First-principles data

DFT (PBEsol) gives NaBaTiBiO6 in F-43m (at the lattice parameters of NaBaZrBiO6) a mean NN distance of 2.205 Å and an average distance from the Ti site to its 6 nearest neighbors of 2.001 Å.
PBE0@PBE predicts that HfMoO5 in Pm (+3% uniaxial strain along [100]) has a calculated minimum direct band gap of 3.743 eV.
DFT-LDA gives BiRuO3 in R3m (remark: doubtful: it includes the strain energy of another functional's geometry) a formation enthalpy of -1.12 eV per atom.
MACE-MPA-0 (machine-learned potential) predicts that Ge5Si3C2 in R3m has a V/N of 17.7 Å^3/atom.
PBE+D3 gives SnSSe in P63mc (-0.75% biaxial strain in the (0001) plane) a V/N of 25.0 Å^3/atom.
DFT-LDA predicts that Co8GeSi7 in Cm (remark: doubtful: it includes the strain energy of another functional's geometry) has a formation enthalpy of -0.59 eV per atom.
revPBE predicts that NbTi3O8 in C2/m has a V/N of 11.2 Å^3/atom.
DFT (PBE) gives CdZnSeTe in P3m1 (uniaxial strain ∥ [1-100]: -4.5%, transverse dimensions constant) a frequency of the lowest Γ-point optical mode (negative values denote imaginary frequencies) of 34.51 cm-1.